HSE12s run on Ta2NbW5 (I4/mmm), (100) face, 9.0-Å-thick slab (remark: doubtful) finished: near-Fermi-level density of states (DOS, window half-width ≈ 0.2 eV) = 0.474 states/eV per atom
r²SCAN run on ZrTiCu2Si4 (P4mm) finished: near-Fermi-level density of states (DOS, window half-width ≈ 0.4 eV) = 0.386 states/eV per atom
HSE run on V5MoSi2 (P-4m2), Fe substituting for V (site 1 of 2), 1 in 20 finished: energy of substitution = 1.22 eV
r²SCAN+D3(BJ)-ATM run on CaZrSi2O7 (C2), Bi substituting for Si, 1 in 6 finished: total spin moment per cell = 1 μB, maximum site-projected spin moment = 0.291 μB
GGA-PBEsol run on Cs12Pt6CP11 (P1) finished: maximum site-projected spin moment = 0.165 μB
HSE run on Ca3TaN3 (Cmcm), (001) face, 7.6-Å-thick slab finished: average nearest-neighbour interatomic distance = 2.149 Å, vertical distance between the film's topmost and bottommost nuclei = 5.340 Å, separation of the closest pair of atoms = 1.925 Å
GGA-PBEsol run on Ti3Ni (P63/mmc) finished: calculated energy gap = 0.00 eV
mBEEF run on In3Al5P6Sb2 (Cm) finished: near-Fermi-level density of states (DOS, window half-width ≈ 0.4 eV) = 0.070 states/eV per atom
r²SCAN run on PdNi3GeSi3 (R3) (remark: doubtful: the average over energy may be far from the value at the Fermi level itself, and can even change the other way) finished: near-Fermi-level density of states (DOS, window half-width ≈ 0.4 eV) = 0.370 states/eV per atom
DFT-LDA run on Gd2S3-type Sc2O3 (remark: doubtful: it includes the strain energy of another functional's geometry) finished: ΔEf = -3.97 eV/atom [measured: Sc2O3 (cubic, Ia-3): formation enthalpy -1909 kJ/mol]
r²SCAN run on Cd2Zn5S6Se (R3m), neutral S vacancy (site 1 of 6), 42-atom cell finished: calculated largest Eg near the Fermi energy = 1.232 eV, calculated ε(lowest unoccupied) − ε(highest occupied) = 1.232 eV
r²SCAN run on Al3GaP3Sb (Amm2) finished: mean atomic volume = 22.5 Å3/atom
r²SCAN run on Hf4Pd2AgAu5 (I4mm) finished: ΔEf = -0.67 eV/atom
HSE06+D3(BJ) run on ordered HfSe1.5Te0.5 (P3m1), neutral Te on the Se site (Te_Se) (site 6 of 6), 36-atom supercell, elemental reference states (remark: doubtful: it includes the strain energy of another functional's geometry) finished: defect formation enthalpy ΔHf = 0.81 eV
HSE run on SrIr2B2 (Fddd), neutral Sr-site vacancy (V_Sr), cell size N_atoms = 30 finished: near-Fermi-level density of states (DOS, window half-width ≈ 0.4 eV) = 0.156 states/eV per atom
MACE-MPA-0 (machine-learned potential) run on Zr3N (R-3c) finished: compression modulus = 135 GPa
MGGAC run on α-Co (P63/mmc), substitutional Ge (Ge_Co), 1 of 36 replaced (remark: doubtful) finished: total spin moment per cell = 61.57 μB
GGA-PBEsol run on α-NiMoO4, Na replacing Mo (Na_Mo) (site 2 of 2), 1 of 4 replaced finished: calculated ε(lowest unoccupied) − ε(highest occupied) = 0.000 eV
HSE run on PtAu (P4/nmm), neutral N interstitial (N_i), cell size N_atoms = 36 finished: near-Fermi-level density of states (DOS, window half-width ≈ 0.4 eV) = 0.455 states/eV per atom
GGA-PBEsol run on CsHF (C2/m), neutral F-site vacancy (V_F), cell size N_atoms = 24 finished: largest displacement magnitude among host-lattice atoms = 0.671 Å
HSE run on MnFeS3 (P21/m), (010) face, 6.5-Å-thick slab finished: calculated energy gap = 0.00 eV
vdW-DF-C09 run on Co3Al2B2 (Cmmm), (100) face, 5.8-Å-thick slab finished: maximum site-projected spin moment = 1.073 μB
GGA-PBEsol run on La2Y3Bi4Sb (Imm2) finished: ΔEf = -1.03 eV/atom
GGA-PBEsol run on L12 CrPt3 (Pm-3m), Hf substituting for Pt, 1 in 24 finished: near-Fermi-level density of states (DOS, window half-width ≈ 0.4 eV) = 0.975 states/eV per atom, spin polarization near EF = 62.23 %, maximum site-projected spin moment = 2.812 μB
r²SCAN run on HfCu2Al (P63/mmc), neutral Al on the Hf site (Al_Hf), cell size N_atoms = 32 finished: mean radial displacement of the defect's first coordination shell (positive outward) = -0.074 Å, largest displacement magnitude among host-lattice atoms = 0.097 Å
GW (G0W0 from r²SCAN) run on CsKSe (P4/nmm) finished: calculated energy gap = 3.67 eV
HSE run on Zn3Si2GeP6 (C2) finished: electron effective mass m* = 0.22 m₀
r²SCAN run on Nb8SnAu3C4 (Imm2) finished: crystal density = 10.25 g/cm3, average nearest-neighbour interatomic distance = 2.365 Å, lattice parameter along the a axis = 3.172 Å, cell length b = 27.96 Å, c = 5.482 Å, avg. distance from Au to its 12 NNs = 3.049 Å
GGA-PBEsol run on AgSn2As3 (Cc) finished: compression modulus = 57 GPa
TM run on cherepanovite (RhAs), (100) face, 14.1-Å-thick slab finished: work function = 4.95 eV
rVV10 run on stibnite Sb2S3, Se replacing Sb (Se_Sb) (5-fold site), 1 of 16 replaced finished: calculated largest Eg near the Fermi energy = 0.492 eV, calculated ε(lowest unoccupied) − ε(highest occupied) = 0.000 eV [measured: undoped Sb2S3 (orthorhombic, Pnma): band gap 1.72 eV (298 K, direct)]
GGA-PBEsol run on LaAg2Zn2 (I4/mmm), (100) face, 8.5-Å-thick slab finished: specific surface energy = 1.00 J/m²